compound & system & theory & remark & Ru 3d5/2 chemical shift referenced to the substrate's own Ru 3d5/2 line [eV] \\
\hline
bare RuAl(110) surface & surface Ru atom (bonded to 6 Al and 4 Ru, and to F of the adsorbate; level with the adsorbate-free surface's top heavy atom; one of 4 alike) beside reacted NF3 (split into N (on Al and Ru) and 3 × F (on Al and Ru)), coverage 1.00 per nm² & PBEsol ΔSCF on r²SCAN+rVV10 geometries & its lab check passed, but had no case like this; other products may be lower & -0.17 \\